{"formula": "gas-phase reaction GaH3(C2H4) → GaH3 + C2H4", "xc": "PBE0-D3(BJ)", "remark": "a ligand is only loosely held", "reactant Ga-C distance to the leaving group [angstrom]": 2.576, "total Wiberg-Mayer bond order to the leaving ligand": 0.35, "Bader fragment charge of the leaving ligand before dissociation [e]": 0.07, "electronic dissociation energy to unrelaxed fragments [kJ/mol]": 54}
{"formula": "gas-phase reaction Ga(nBu)Cl2 → GaCl2 + nBu", "xc": "PBE0-D3(BJ)", "reactant Ga-C distance to the leaving group [angstrom]": 1.943, "total Wiberg-Mayer bond order to the leaving ligand": 0.87, "relaxed stretching force constant of the bond being broken [N/m]": 240, "Bader fragment charge of the leaving ligand before dissociation [e]": -0.27, "electronic dissociation energy to unrelaxed fragments [kJ/mol]": 340}
{"formula": "gas-phase reaction GaH2(tBu) → GaH2 + tBu", "xc": "PBE0-D3(BJ)", "reactant Ga-C distance to the leaving group [angstrom]": 1.985, "total Wiberg-Mayer bond order to the leaving ligand": 0.83, "relaxed stretching force constant of the bond being broken [N/m]": 209, "Bader fragment charge of the leaving ligand before dissociation [e]": -0.39, "electronic dissociation energy to unrelaxed fragments [kJ/mol]": 299}